First-principles data

Formula; System; Method; Remark; Result
bare TiN(100); "reaction RuCp2 → C10H9Ru* + H* (by C-H scission, with the H going to the surface's N; RuCp2 = bis(cyclopentadienyl)ruthenium) at a full inhibitor layer of 3-hexyne (bound by hexyne → C6H9* + ½ H2; 2.8 per nm²), 1.78 nm² cell"; r²SCAN+rVV10; "a spectator ligand has slipped on or left its metal; an unconfirmed saddle"; "d(H–N) of the reacting pair at the TS 1.28 Å; d(C–H) of the reacting pair at the TS 1.54 Å; d(C–Ti) of the reacting pair at the TS 2.28 Å"
a-Si₃N₄ slab terminated by NH₂ (4.3 nm⁻²) and NH (4.3 nm⁻²); "reaction N-H* + Hf(NMe2)4 → N-Hf(NMe2)3* + HNMe2 (Hf(NMe2)4 = tetrakis(dimethylamido)hafnium) at a full inhibitor layer of CF3COOH (bound by CF3COOH + NH2* → C2O2F3* + NH3; 3.4 per nm²), surface cell area 1.16 nm²"; r²SCAN+rVV10; "one patch of a glass that a learned potential made; the slab has a lower form"; "shorter of the two H-N distances involved in the reaction at the transition state 1.27 Å; longer reacting H-N distance at the transition state 1.38 Å; shorter of the two Hf-N distances involved in the reaction at the transition state 2.22 Å; longer reacting Hf-N distance at the transition state 3.91 Å"